- FeVF4 (Cmmm): r²SCAN+U net magnetic moment μ 0.17 μB/atom
- LiTl2GaF6 (Fm-3m): r2SCAN atomic volume 13.8 Å3/atom
- La2CuSbS5 (Pnma): derived from perturbation theory for the dielectric response (r²SCAN) greatest of the three principal refractive indices 3.36, average Born effective charge of Sb 5.55 e
- Cr2SiO5 (I41/amd), temperature: 600, mass of: Cr, mass: 27.0: Boltzmann equation in the hybrid HSE06, with Cr's mass set to 27 (remark: without scattering by spins) κph,b (600 K, HSE06 BTE, modified mass for one atomic species) 17.90 W/m·K, HSE06 phonon thermal conductivity in the c direction at 600 K from the Boltzmann transport equation with the mass of one atomic species changed 8.46 W/m·K
- brannerite-type MgV2O6 (C2/m): HSE06 calculated minimum direct energy gap 4.17 eV
- Ac2BeO4 (P21/c), (100) surface: r2SCAN surface energy per unit area 0.96 J/m²
- Nb2SiTe4 (P21/c): r²SCAN+rVV10 G 25 GPa, Young's modulus 63 GPa
- Zn(OH)2·H2O (P1): PBEsol atomic volume 9.3 Å3/atom
- L12 Cu3Al, spin-orbit: if heavy: r2SCAN electrical resistivity of a square nanowire 8 nm wide at 300 K (r2SCAN, with any SOC correction) 12.7 uOhm cm
- Ca4YScN4 (P-3m1), spin-orbit: if heavy: r2SCAN electrical resistivity of a square nanowire 8 nm wide at 300 K (r2SCAN, with any SOC correction) 25.7 uOhm cm, phonon-limited mass resistivity at 300 K 24.0 μΩ cm g/cm³
- Pb12Bi2Se15 (Cmcm), (001) surface: r²SCAN+rVV10 surface energy per unit area 0.29 J/m²
- SiNF (P63mc): r²SCAN+rVV10 atomic volume 11.3 Å3/atom
- Re4Al7Ge (P4mm): r2SCAN rms Fermi velocity 3.19 10⁵ m/s, a-axis plasma frequency 3.09 eV, ħω_p,b 3.09 eV, plasma frequency ωp along c 3.00 eV
- BaMg2WN4 (P3121): DD-RSH-CAM with spin-orbit coupling calculated Eg^dir − Eg (DD-RSH-CAM) 0.17 eV
- AlF3 (Im-3): DD-RSH-CAM calculated bandgap 15.48 eV; vs lab value: AlF3 (R-3c): band gap = 11.0 eV (approximate value)
- TiPtSi (F-43m), temperature: 300: r2SCAN maximum directional lattice thermal conductivity at 300 K from the Boltzmann transport equation with r2SCAN 28.94 W/m·K, isotope-pure κph at T = 300 K, averaged over directions (BTE, r2SCAN) 30.33 W/m·K, fractional four-phonon contribution to the inverse lifetime of heat-carrying phonons at 300 K from Boltzmann transport theory at the r2SCAN level 3.0 %, mean free path above which phonons carry half of the heat at 300 K (Boltzmann transport, r²SCAN) 106.7 nm, r2SCAN phonon thermal conductivity in the a direction at 300 K from Boltzmann transport theory 28.94 W/m·K, κ_lat,b (300 K, BTE, r2SCAN) 28.94 W/m·K
- Bi2MgO2F4 (P21/c): HSE06 net magnetic moment μ 0.00 μB/atom
- AgGe2AsP2 (Cmc21), (001) surface: r²SCAN+rVV10 (remark: may be polar) surface energy per unit area 0.86 J/m²
- Mg3Zr12N16 (R-3m): r2SCAN atomic volume 12.5 Å3/atom
- Cu2MoO4 (Ibam): r²SCAN+U formation energy per atom -1.26 eV per atom
- Ca3Mg2Al4Si4As2 (C2/m): r2SCAN net magnetic moment μ 0.00 μB/atom
- Tl2Au4S3 (Pmmn): HSE06 calculated minimum direct energy gap 1.68 eV
- RbBiO2 (Pbcn): DD-RSH-CAM with spin-orbit coupling calculated bandgap 4.72 eV
- MgBe4Se5 (Cmc21): r²SCAN+rVV10 net magnetic moment μ 0.00 μB/atom
- Cu4Pt3O8 (R-3m): r²SCAN+U compression modulus 134 GPa
- ordered HfSn0.5Ge0.5O4 (I-42m): r2SCAN atomic volume 10.8 Å3/atom
- LuCuO3 (Pnma): r²SCAN+U+rVV10 with independent particles and r²SCAN+U+rVV10's gap difference in optical absorption threshold between polarizations 0.05 eV, independent-particle electronic dielectric constant 11.03
- WOs (Pmma), (100) surface: r2SCAN electron work function 4.87 eV
- PtGa2V2Te7 (P3m1), (0001) surface, same orientation, cut at a different position: r²SCAN+D4 surface energy per unit area 0.15 J/m²
- ordered Zr0.5Ti0.5Ru2Ge (P4/mmm), temperature: 300: HSE06 κph at 300 K along the most thermally conductive direction, from the BTE at the HSE06 level 22.22 W/m·K, mean lattice contribution to the thermal conductivity at 300 K with all elements monoisotopic (Boltzmann equation, HSE06) 27.63 W/m·K, HSE06-BTE ratio of four-phonon to total scattering for heat-conducting modes at T = 300 K 8.0 %, phonon MFP at 50% of cumulative κL at 300 K from the HSE06 Boltzmann transport equation 36.0 nm, κ_lat (a axis, 300 K, HSE06 BTE) 22.22 W/m·K, HSE06 phonon thermal conductivity in the b direction at 300 K from Boltzmann transport theory 22.22 W/m·K
- La4Be5B11O27F (P1): r²SCAN+rVV10 compression modulus 173 GPa
- Rb10Ag3O4 (R-3m): r²SCAN+rVV10 net magnetic moment μ 0.00 μB/atom